First-principles data

| Formula | Space group | System | Method | Remark | Result |
|---|---|---|---|---|---|
| α-cristobalite SiO2(101) with 4.9 single silanols per nm² | - | band of the Hf-O stretch of OH bonded to Hf (mixed with the motion of the slab's own bonds; the higher in wavenumber of 2 such; one mode per cell) at the reacting site after the step Hf-O-H* + SiH(NMe2)3 → Hf-O-SiH(NMe2)2* + HNMe2 (earlier: HfCl4 binds at O-H and loses Cl as HCl, then H2O replaces the grafted group's Cl with OH, releasing HCl (three times)), 1.6 nm² cell | rev-vdW-DF2 | such values missed their lab check in r2SCAN+rVV10; the product may have lower forms; less sure, as it couples to atoms that were held | harmonic wavenumber 655 cm-1 |
| hydroxylated monoclinic HfO2(-111), with 2.3 terminal OH and 2.3 bridging OH per nm² | - | band of the bend of OH bonded to two Hf (mixed with the Si-O stretch of O bonded to Hf and Si; the higher in wavenumber of 2 such; one mode per cell) at the reacting site after the step O-H* + SiMe3Cl → O-SiMe3* + HCl, 1.3 nm² cell | r²SCAN+rVV10 | such values missed their lab check in r2SCAN+rVV10; the product may have lower forms | harmonic wavenumber 984 cm-1 |
| (2×1) Si(001) with H termination everywhere else | - | band of the Si-C stretch of CH3 bonded to Si (one mode per cell) at the reacting site after the step SiH3CH3(g) → SiH3* + CH3* (at the two atoms of one dimer (bare Si and bare Si)), 2.4 nm² cell | PBEsol | the product may have lower forms | harmonic wavenumber 673 cm-1 |
| HfZrO4 | Pc | Si on Hf's site next to Sr on Hf's site, polar orthorhombic phase, Hf and Zr in alternate (001) planes, charge -2, C1 symmetry, local vibrational mode: the highest of 3 | HSE06 at r²SCAN's lattice | its lab check passed, but had no case like this | harmonic wavenumber 891 cm-1 |
| wurtzite AlN | P63mc | Hf on Al's site next to interstitial N, charge 0, Cs symmetry, local vibrational mode: the only one | RPBE at r²SCAN's lattice | - | harmonic wavenumber 1088 cm-1 |
| adsorbate-free Ge(100) with tilted dimers in a p(2×2) arrangement | - | band of the rock of CH2 bonded to C and N (mixed with the rock of CH3 bonded to C; N-C stretch of CH3 bonded to N; the higher in wavenumber of 2 such; one mode per cell) at the reacting site after the step Hf(NEtMe)4 → Hf(NEtMe)3* + NEtMe*, 1.3 nm² cell | r²SCAN+rVV10 | the product may have lower forms | harmonic wavenumber 1156 cm-1 |
| bare Ru(0001) surface | - | band of the antisymmetric deformation of CH3 bonded to N (the lower in wavenumber of 2 such; 2 modes per cell) at the reacting site before the step SiMe3* → SiMe2* + Me* (earlier: SiMe3(NMe2) dissociates at its bond to NMe2), 1.0 nm² cell | r²SCAN+rVV10 | such values missed their lab check in r2SCAN+rVV10 | harmonic wavenumber (intensity-weighted mean) 1371 cm-1; harmonic wavenumber with D in place of H 982 cm-1 |
| amorphous Si3N4 at surface coverages of 4.3 nm⁻² for NH2 and 4.3 nm⁻² for NH | - | gain peak (mostly the symmetric C-H stretch of CH3 bonded to Si) in the infrared difference spectrum (after less before, reacting groups only, field normal to the surface, 20 cm-1 line width) of the step N-H* + SiMe3(NMe2) → N-SiMe3* + HNMe2, 1.2 nm² cell | r²SCAN+rVV10 | such values missed their lab check in r2SCAN+rVV10; one small patch, and a learned potential made the glass; the product may have lower forms | harmonic wavenumber 3005 cm-1 |
| wurtzite BeO | P63mc | B on Be's site next to interstitial H, charge 0, Cs symmetry, local vibrational mode: the highest of 3, mainly a stretch of B-H | HSE06 at r²SCAN's lattice | - | harmonic wavenumber 2996 cm-1 |
| 4H-SiC | P6_3mc | substitutional magnesium on the silicon site (Mg_Si), 4H polytype, charge -1, nearly C3v symmetry, local vibrational mode: the 3rd highest of 4, mostly of atoms other than the defect's Mg, in a phonon gap | RPBE at r²SCAN's lattice | its lab check passed, but had no case like this | harmonic wavenumber (96-site cell, one k-point) 699 cm-1 |
| α-quartz GeO2 | P3121 | Al on Ge's site next to N on O's site, charge +1, C1 symmetry, local vibrational mode: the 3rd highest of 5 found about its light atoms, in a phonon gap | RPBE at r²SCAN's lattice | its lab check passed, but had no case like this | harmonic wavenumber 405 cm-1 |
| bare α-Al2O3(0001) | - | band of the antisymmetric Al-O stretch of O bonded to three Al and Mo (mixed with the Al-F stretch of F bonded to Al and Mo; the lower in wavenumber of 2 such; one mode per cell) at the reacting site after the step MoF6 → MoF5* + F*, 1.4 nm² cell | rev-vdW-DF2 | such values missed their lab check in r2SCAN+rVV10; the product may have lower forms; less sure, as it couples to atoms that were held | harmonic wavenumber 715 cm-1 |
| c-In2O3 | - | molybdenum-nitrogen pair (Mo_In–N_O), charge +2, C1 symmetry, local vibrational mode: the highest of 4 found about its light atoms, mainly a stretch of Mo-N | RPBE at r²SCAN's lattice | its lab check passed, but had no case like this | harmonic wavenumber 901 cm-1 |
| hydroxylated (-111)-oriented monoclinic ZrO2 surface with 4.5 × 10¹⁴ bridging OH/cm² | - | band of the Zr-O stretch of O bonded to Hf and Zr (mixed with the antisymmetric Zr-O stretch of O bonded to Hf and three Zr; the lower in wavenumber of 2 such; one mode per cell) at the reacting site after the step O-H* + O-HfCl3* → (O)2HfCl2* + HCl (earlier: HfCl4 binds at O-H and loses Cl as HCl), 1.3 nm² cell | r²SCAN+rVV10 | such values missed their lab check in r2SCAN+rVV10; the product may have lower forms; less sure, as it couples to atoms that were held | harmonic wavenumber 655 cm-1; harmonic wavenumber with D in place of H 659 cm-1 |
| 2H-MoS2 | P6_3/mmc | chlorine-oxygen pair (Cl_S–O_S), 2H polytype, at the measured lattice, charge +1, C3v symmetry, local vibrational mode: the highest of 3 | PBEsol | - | harmonic wavenumber 520 cm-1 |
| wurtzite GaN | - | beryllium-beryllium pair (Be_Ga–Be_i), charge +1, Cs symmetry, local vibrational mode: the 10th highest of 10, shared by the defect's Be and Be, in a phonon gap | r2SCAN | its lab check passed, but had no case like this | harmonic wavenumber 371 cm-1 |